CaIn₈ (space group I4/mmm); r²SCAN; width of the hyperbolic frequency range 0.00 eV; mean imaginary dielectric constant ε₂ due to interband transitions at wavelengths of 800 to 2500 nm 101
Ca4Al3Si (space group Pmm2); r²SCAN; width of the hyperbolic frequency range 0.00 eV; mean imaginary dielectric constant ε₂ due to interband transitions at wavelengths of 800 to 2500 nm 16
Sr₂Mg₁₅In₂ (space group R-3m); r²SCAN; width of the hyperbolic frequency range 0.00 eV; mean imaginary dielectric constant ε₂ due to interband transitions at wavelengths of 800 to 2500 nm 68
Ba2MgAu3Ga4 (space group P-4m2); r²SCAN; width of the hyperbolic frequency range 0.00 eV; mean imaginary dielectric constant ε₂ due to interband transitions at wavelengths of 800 to 2500 nm 28
Mg₃Ag₃In₂ (space group Pmmn); r²SCAN; width of the hyperbolic frequency range 0.00 eV; mean imaginary dielectric constant ε₂ due to interband transitions at wavelengths of 800 to 2500 nm 47
Ag₆ZnAl₅ (space group C2/m); r²SCAN; width of the hyperbolic frequency range 0.00 eV; mean imaginary dielectric constant ε₂ due to interband transitions at wavelengths of 800 to 2500 nm 43
Cr₂RuC (space group R3m); r²SCAN; width of the hyperbolic frequency range 0.00 eV; mean imaginary dielectric constant ε₂ due to interband transitions at wavelengths of 800 to 2500 nm 65
CrNiRh2 (space group P4/mmm); r²SCAN; width of the hyperbolic frequency range 0.00 eV; mean imaginary dielectric constant ε₂ due to interband transitions at wavelengths of 800 to 2500 nm 44
Pt₃Sn₂Ge₂ (space group C2/m); r²SCAN; width of the hyperbolic frequency range 0.00 eV; mean imaginary dielectric constant ε₂ due to interband transitions at wavelengths of 800 to 2500 nm 33
CaLa₂Mg₅ (space group I4/mmm); r²SCAN; width of the hyperbolic frequency range 0.00 eV; mean imaginary dielectric constant ε₂ due to interband transitions at wavelengths of 800 to 2500 nm 41
LaRh₂Bi (space group Pnma); r²SCAN; width of the hyperbolic frequency range 0.00 eV; mean imaginary dielectric constant ε₂ due to interband transitions at wavelengths of 800 to 2500 nm 45
YMg2Pt2 (space group I4/mmm); r²SCAN; width of the hyperbolic frequency range 0.00 eV; mean imaginary dielectric constant ε₂ due to interband transitions at wavelengths of 800 to 2500 nm 33
Ba₂Ir₂GaSn₃ (space group Cm); r²SCAN; width of the hyperbolic frequency range 0.00 eV; mean imaginary dielectric constant ε₂ due to interband transitions at wavelengths of 800 to 2500 nm 29
Y₆ZnAl₅ (space group Cmmm); r²SCAN; width of the hyperbolic frequency range 0.00 eV; mean imaginary dielectric constant ε₂ due to interband transitions at wavelengths of 800 to 2500 nm 17
Hf6C3ON2 (space group C2/m); r²SCAN; width of the hyperbolic frequency range 0.00 eV; mean imaginary dielectric constant ε₂ due to interband transitions at wavelengths of 800 to 2500 nm 28
Ba2SrMg3 (space group P4/mmm); r²SCAN; width of the hyperbolic frequency range 0.00 eV; mean imaginary dielectric constant ε₂ due to interband transitions at wavelengths of 800 to 2500 nm 23